Calculated properties

Calculations on the band of the symmetric N-C stretch of CH2 bonded to C and N (mixed with the N-Si stretch of SiH2 bonded to N and O; rock of CH3 bonded to C; the lower in wavenumber of 2 such; one mode per cell) at the reacting site before the step O-H* + O-SiH2(NEt2)* → (O)2SiH2* + HNEt2 (earlier: SiH2(NEt2)2 binds at O-H and loses NEt2 as HNEt2) on amorphous InGaZnO4 surface carrying 6.9 × 10¹⁴ OH/cm² (supercell cross-section 1.2 nm²) with DFT (PBEsol) (remark: one small patch, and a learned potential made the glass) yield a ⟨d⟩ of the stretching bonds of 1.470 Å.

Calculations on the band of the Si-O stretch of OH bonded to Hf and Si (one mode per cell) at the reacting site after the step O-HfCl3* + HCOOH → O-HfCl2(O2CH)* + HCl (earlier: HfCl4 binds at O-H and loses Cl as HCl) on α-cristobalite SiO2(101) with 4.9 single silanols per nm² (1.6 nm² cell) with DFT (PBEsol) (remark: another conformer than in r2SCAN+rVV10; the product may have lower forms) yield a ⟨d⟩ of the stretching bonds of 1.688 Å.

Calculations on the band of the symmetric Si-Cl stretch of Cl bonded to Si (mixed with the Si-Si stretch of SiH bonded to two Cl and Si; one mode per cell) at the reacting site after the step SiHCl3(g) → SiHCl2* + Cl* (at the two atoms of one dimer (bare Si and bare Si)) on Si(001)-(2×1) surface terminated with chlorine except at the reaction site (supercell cross-section 2.4 nm²) with r2SCAN+rVV10 (remark: the product may have lower forms) yield a ⟨d⟩ of the stretching bonds of 2.037 Å, a Cartesian interatomic force constant along the bond of 15.7 eV/Å² and a proportion of the band due to the named motion of 65 %.

With rev-vdW-DF2, we obtain for the band of the O-H stretch of weakly hydrogen-bonded OH bonded to Al (one mode per cell) at the reacting site after the step O-H* + HfCl4 → O-HfCl3* + HCl on hydroxylated α-Al2O3(1-102) with terminal and bridging OH densities of 4.1 and 4.1 nm⁻² (supercell cross-section 1.2 nm²) (remark: the product may have lower forms) a ⟨d⟩ of the stretching bonds of 0.969 Å.